First-principles data

crystal, space group, case, method, computed minimum direct band gap [eV]
AlInSc2N4, "Pm, monoclinic", -1% uniaxial strain parallel to [010], r²SCAN, 2.474